Fe5B3 [I4/mcm] by DFT (r2SCAN) -> density 7.22 g cm⁻³, atomisation energy per atom 5.48 eV atom⁻¹, DOS at the Fermi level 0.456 per eV per atom
LaAl$_{3}$Te$_{6}$ [Cc] by r2SCAN+rVV10 -> density 4.89 g cm⁻³, atomisation energy per atom 3.88 eV atom⁻¹
ZrGdO₄ [P2₁/c] by DFT (r2SCAN) -> density 6.68 g cm⁻³, signed distance to the hull of all other phases (positive above) 118 meV per atom, atomisation energy per atom 6.85 eV atom⁻¹
LiMgGaAlPbBi [Pm] by DFT (r2SCAN) -> density 6.12 g cm⁻³, signed distance to the hull of all other phases (positive above) 82 meV per atom, atomisation energy per atom 2.66 eV atom⁻¹, DOS at the Fermi level 0.21 per eV per atom
Ag$_{3}$ScZrTe$_{5}$ [Pnma] by r2SCAN+rVV10 -> density 6.97 g cm⁻³, atomisation energy per atom 3.89 eV atom⁻¹
MoN9 [I4/m] by DFT (r2SCAN) -> density 2.18 g cm⁻³, signed distance to the hull of all other phases (positive above) 190 meV per atom, atomisation energy per atom 4.83 eV atom⁻¹, DOS at the Fermi level 0.08 per eV per atom
L21 Fe$_{2}$TaGa by DFT (r2SCAN) -> density 11.30 g cm⁻³, atomisation energy per atom 5.18 eV atom⁻¹, DOS at the Fermi level 0.399 per eV per atom
Cu4WO5 [P4/nmm] by DFT (r2SCAN) -> density 6.18 g cm⁻³, signed distance to the hull of all other phases (positive above) 149 meV per atom, atomisation energy per atom 4.86 eV atom⁻¹
Bi$_{2}$NiS$_{5}$ [P2$_{1}$] by r2SCAN+rVV10 -> density 5.78 g cm⁻³, signed distance to the hull of all other phases (positive above) 90 meV per atom, atomisation energy per atom 3.54 eV atom⁻¹, DOS at the Fermi level 0.07 per eV per atom
3C-barium ruthenate by DFT (r2SCAN) -> density 7.35 g cm⁻³, signed distance to the hull of all other phases (positive above) 31 meV per atom, atomisation energy per atom 5.39 eV atom⁻¹, DOS at the Fermi level 0.25 per eV per atom
BaHf$_{2}$O$_{5}$ [Fddd] by DFT (r2SCAN) -> density 8.27 g cm⁻³, atomisation energy per atom 7.25 eV atom⁻¹
AuTaWTe$_{5}$ [P2/c] by r2SCAN+rVV10 -> density 9.32 g cm⁻³, signed distance to the hull of all other phases (positive above) 46 meV per atom, atomisation energy per atom 4.31 eV atom⁻¹, DOS at the Fermi level 0.33 per eV per atom